{"formula": "LuHf2Ta4N8", "sg": "Cmcm", "xc": "r²SCAN", "heat of formation [eV per atom]": -1.61}